[MACE-MPA-0 (machine-learned potential)] Hg3Zn5S6Se2 [P3m1, #156], +0.8% biaxial strain parallel to (0001): volume = 23.6 Å³ per atom
[DFT-PBEsol] TiVO4 [P-421m]: volume = 10.0 Å³ per atom
[DFT-r2SCAN] CrGeF4 [C2/c] (remark: not the ground state): largest spin moment on one atom = 3.741 μB
[DFT-PBEsol] PaRu2In [Fm-3m], +1.6% biaxial strain in the (001) plane, other dimensions held (remark: without LO-TO splitting): highest zone-center phonon frequency = 156 cm⁻¹
[DFT-r2SCAN] Fe-Ni compound FeNi6 [R-3m, #166]: computed band gap = 0.00 eV
[DFT-HSE06] BeCdHgTe3 [Cm]: bulk modulus = 45 GPa
[DFT-PBEsol] copper nickel carbide Cu3Ni3C2 [R32, #155]: lattice constant a = 4.639 Å, lattice constant c = 12.97 Å, density = 8.053 g/cm³, mean distance to the nearest neighbour = 1.881 Å
[DFT (LDA)] Mg-Sc-Cu compound Mg2Sc2Cu [I4/mmm, #139]: density of states within about 0.2 eV of the Fermi level = 0.892 states/eV per atom, shear modulus (Hill average) = 28.75 GPa, Young's modulus (Hill average) = 74.44 GPa, elastic constant C11 = 105.0 GPa, elastic constant C12 = 40.33 GPa, elastic constant C13 = 54.62 GPa